First-principles data

When a Ca dopant on a Mg site (site 3 of 3) in Mg5In (C2/m) (1 in every 45 substituted) is calculated with r2SCAN+D3(BJ)-ATM, the energy of substitution is -0.06 eV. We ran HSE06 on a neutral interstitial Xe atom in BaIrP (P2_13) (48-atom simulation cell) and found that its electronic DOS in a window of about ±0.4 eV centered on the Fermi energy is 0.224 states/eV per atom. We ran LDA on the (110) surface of V3Cr5 (P4/mmm) (8.1 Å film) (remark: doubtful: it includes the strain energy of another functional's geometry) and found that its surface formation energy is 3.61 J m-2. When Hf6ZrTi2 (P6/mmm) is calculated with PET-OMAD-S (machine-learned potential), the E_form is 0.04 eV per atom. We ran r²SCAN on Al substituting for Ge in Ti5Ge3 (P63/mcm) (1 in 12) and found that its unit-cell parameter a is 7.557 Å, its lattice constant c is 5.202 Å, its mean dopant–neighbour distance over the 11 closest atoms is 2.764 Å and its ΔV/V (per-atom volumes) is 0.392 %. We ran r²SCAN on a neutral Br self-interstitial in Ba4PtPdBr2 (P2/m) (32-atom supercell, referenced to the pure elements) and found that its E_f is -2.35 eV. When the (0001) facet of AuCu2Sn4 (R-3m) (t_film = 8.9 Å) is calculated with r2SCAN+D3(BJ) (remark: doubtful: it includes the strain energy of another functional's geometry), the surface formation energy is 0.93 J m-2. When the (101) facet of Rb2VCl4Br2 (I4/mmm) (t_film = 11.5 Å) is calculated with HISS, the CBM depth below vacuum is 4.98 eV.